compound; symmetry; system; functional; remark; result; observed
ZrAuAl; F-43m; -; PBEsol; doubtful; "κ_l,avg (300 K) 22.88 W/m·K; directionally averaged lattice thermal conductivity at 300 K without isotope scattering 23.12 W/m·K"; -
Ga4Sb3P; P-43m; -; HISS; -; calculated minimum direct energy gap 1.227 eV; -
In3Ga2AlSb6; C222; -; r2SCAN; -; CBM effective mass 0.02 m_e; -
cadmium cyanamide; I-4m2; -; LAK; -; calculated bandgap energy 2.08 eV; -
Nb4TiMo; P-3m1; -; MACE-MPA-0 (machine-learned potential); -; incompressibility 170 GPa; -
HfNbMn2; P4/mmm; -; rev-vdW-DF2; -; calculated bandgap energy 0.00 eV; -
Zr3Se4Te2; P3m1; -; optPBE-vdW; -; ΔE_f -1.23 eV per atom; -
zinc-blende gallium(III) nitride; F-43m; at 12 gigapascals; HSEsol; -; calculated bandgap energy 3.54 eV; GaN (zincblende, F-43m) at ambient pressure: band gap 3.3 eV (0 K)
Ca2Rh3In; R-3m; -; HSE06; -; "DOS within ~0.2 eV of E_F 0.394 states/eV per atom; G_H 43.98 GPa; isotropic Young's modulus in the Voigt–Reuss–Hill (VRH) scheme 116.1 GPa; C11 166.8 GPa; C12 66.76 GPa; C13 75.72 GPa"; -
CoNiAgIr; Pmm2; -; MS-PBEl; -; net magnetization 0.85 μB per atom; -
NaVNiAs2; I-4m2; -; PBEsol; -; lowest ω_opt(Γ) (< 0 if imaginary) 115.0 cm-1; -
Al3PSb2; I-4m2; -1.5% isotropic strain within the (001) plane; r2SCAN; -; mean atomic volume 25.8 A^3/atom; -
PtNi2Co3; P4/mmm; -; MACE-MPA-0 (machine-learned potential); -; ΔE_f 0.02 eV per atom; -
LaScTa2O8; C2; on the lattice of LaLuTa2O8; LDA; -; calculated bandgap energy 3.53 eV; -
Cd2GeTe4; I-4; -; HSEsol; -; "C13 21.59 GPa; C33 39.49 GPa; C44 20.17 GPa; Poisson's ratio ν_H in the Hill approximation 0.271; longitudinal acoustic velocity (polycrystalline average) 3.006 km/s; aggregate shear-wave velocity V_S 1.685 km/s"; -
KAgC2; P4/mmm; -; DD-r2SCANH; -; calculated minimum direct energy gap 4.730 eV; -
Rh2Ni3; Immm; -; HSE06; doubtful: the cell isn't fully relaxed; calculated bandgap energy 0.00 eV; -
NiAs-type magnesium selenide; -; -; r2SCAN; -; "lowest ω_opt(Γ) (< 0 if imaginary) 126.1 cm-1; κ_l,avg (300 K) 4.965 W/m·K; in-plane (⊥ c) lattice thermal conductivity at 300 K 4.363 W/m·K; lattice thermal conductivity in the c direction at 300 K 6.168 W/m·K; directionally averaged lattice thermal conductivity at 300 K without isotope scattering 5.134 W/m·K"; -
Ag2InAuSn2; P-4m2; -; PBEsol; without LO-TO splitting; highest optical phonon frequency at Γ 170 cm-1; -
CaGaH5; P21; +3% isotropic strain within the (001) plane; PBEsol; -; "ΔE vs. the undeformed cell 4.570 meV/atom; ⟨σ_∥⟩ (tension positive) 2.322 GPa"; -
Na3TeF; Pm-3m; -2.4% isotropic strain within the (001) plane; WC; -; "ΔE vs. the undeformed cell 5.392 meV/atom; ⟨σ_∥⟩ (tension positive) -1.864 GPa"; -
Mg3Ge2ZnO6; Pm; at the lattice parameters of Mg3Sn2ZnO6; HSE06+BSE; -; "E_b (lowest direct exciton) 0.604 eV; first bright exciton energy E_X 3.006 eV; n_BSE(589 nm) 2.355"; -
Sc2Hf2O5Se2; I4/mmm; -; PBEsol; -; mean atomic volume 15.8 A^3/atom; -
2H-CuAlO2; P63/mmc; -; PET-OMat-S (machine-learned potential); -; "κ_l,avg (300 K) 45.51 W/m·K; in-plane (⊥ c) lattice thermal conductivity at 300 K 44.43 W/m·K; lattice thermal conductivity in the c direction at 300 K 47.66 W/m·K; directionally averaged lattice thermal conductivity at 300 K without isotope scattering 46.08 W/m·K"; CuAlO2 (delafossite, R-3m): thermal conductivity 3.5 W/(m K) (298 K), thermal conductivity 3.5 W/(m K) (298 K, bulk material)